{"formula": "CdAlInS4", "sg": "I-4, tetragonal", "xc": "LDA+SOC", "remark": "doubtful: it includes the strain energy of another functional's geometry", "energy of mixing from CdIn2S4 and CdAl2S4 in the I4/m structure [meV/atom]": 2.613}